Simulation summary

Ru2PtAl3 (Cmmm), at 3 GPa; SCAN; calculated band gap 0.00 eV
Zr4AsC2S (P-6m2), on the lattice of Zr4AsN2S; AM05; density of states within about 0.2 eV of the Fermi level 0.407 states/eV per atom
Ti₃TaIr₂ (No. 65); N12; density of states within about 0.2 eV of the Fermi level 0.605 states/eV per atom
LiCuGa2Se4 (I-42m), +1% uniaxial strain along [100]; r2SCAN; energy relative to the unstrained cell 0.306 meV/atom; uniaxial stress, positive in tension 0.443 GPa
Cd₂Ga₂O₅ (No. 160); LDA (remark: doubtful: it includes the strain energy of another functional's geometry); energy of formation -1.67 eV per atom
Nb₂Pt (No. 129); HSE06; density of states within about 0.2 eV of the Fermi level 0.631 states/eV per atom
Pb₅CdSe₃Te₃ (No. 156); PET-MAD-S 1.6 (machine-learned potential); volume 31.0 Å³ per atom
MgZnSi₂SbP₃ (No. 1); HSE06; mean electron mass 0.29 electron masses